Calculated properties

Si dangling bond (backed by three Si) with added H near the interface of SiO2 on Si(001) (model 3), 0.9 Å deep in Si, measured from interface 2 by DFT-HSE06 (remark: one site in one model; a lower structure may be missing; this method missed its lab check) → binding energy (positive = bound) relative to interstitial H located 8.3 Å into the Si, with the Fermi level at the Si valence band maximum 1.98 eV, H binding energy referenced to an interstitial site 8.3 Å inside the Si (Fermi level at the center of the Si bandgap, positive if favorable) 2.54 eV, binding energy with respect to the hydrogen interstitial 8.3 Å deep in the silicon (positive when bound) for a Fermi level at the silicon conduction band edge 2.18 eV